First-principles data

Q: What does DFT (r2SCAN) give for the cubic TiPdNiSn(110) surface [F-43m] (d_slab = 8.8 Å)?
A: The workfunction is 4.44 eV.

Task: estimate the hybrid DFT (HSE06) result for the (100) surface of MgZrRh [P4/nmm] (9.7 Å film).
Answer: workfunction 3.75 eV